{"formula": "BeZnMg2Te4", "sg": "No. 121", "xc": "DFT (r2SCAN)", "density [g/cm³]": 4.47, "energy above competing phases [meV/atom]": 39, "cohesive energy [eV/atom]": 2.97}